Simulation summary

CHf₂In MAX phase (P6₃/mmc, hexagonal) / r²SCAN / net magnetic moment μ: 0.0 μ_B/atom